The (10-2) face of V8WGe in P2/m was studied in DFT (r2SCAN), where its work function equals 4.19 eV. ordered V3In0.5Ga0.5 in P4/mmm was studied in DFT (r2SCAN), where its volume equals 14.9 Å³ per atom. Within r²SCAN+rVV10, TiSn2As4 in C2/m is found to have an energy of formation of -0.31 eV per atom. Within DFT (r2SCAN), SrTiC in P63/mmc is found to have a volume of 19.5 Å³ per atom. AsF in P21 was studied in r²SCAN+rVV10, where its volume equals 19.1 Å³ per atom. Within DFT (r2SCAN), Al5N4 in P3m1 is found to have a volume of 11.2 Å³ per atom. Within r²SCAN+rVV10, the (102) face of Hg2AuGaTe4 in I-42m is found to have a surface energy of 0.30 J/m². CrS2 in I-42d (double counting: fixed, bands: r2scan, kelvin: 600) was studied in r²SCAN+DMFT at 600 K with a fixed double counting, where its magnetic ions' share of the states at the poorer edge of the gap by DMFT, taken as 0 if there is no gap or a wide band sets it equals 0.00 %. ordered Hf0.5Zr0.5Mn2 in R3m (double counting: fixed, bands: r2scan, kelvin: 600) was studied in r²SCAN+DMFT at 600 K with a fixed double counting, where its magnetic ions' share of the states at the poorer edge of the gap by DMFT, taken as 0 if there is no gap or a wide band sets it equals 0.00 %. Within DFT (r2SCAN), the (101) face of HoPdAs in Pnma is found to have a surface energy of 1.37 J/m². Zr3Nb2Ge3 in C2/m was studied in DFT (r2SCAN), where its bulk modulus equals 150 GPa. Zn2ZrTiTe6 in Pm was studied in r²SCAN+rVV10, where its energy above competing phases equals 38 meV/atom, its cohesive energy equals 3.67 eV/atom and its states at Fermi level equals 0.19 per eV per atom. Ag2RhCO2F6 in P-1 was studied in r²SCANh, where its energy of formation equals -1.50 eV per atom. Within r²SCAN+rVV10, the (10-11) face of ordered SnTe0.5S0.5 in R-3m (remark: perhaps lowered by a distortion) is found to have a surface energy of 0.28 J/m². KMn4GaSe2 in P4/mmm was studied in DFT (r2SCAN), where its bulk modulus equals 35 GPa. V3ZnN in R-3m was studied in DFT (r2SCAN), where its calculated band gap equals 0.00 eV.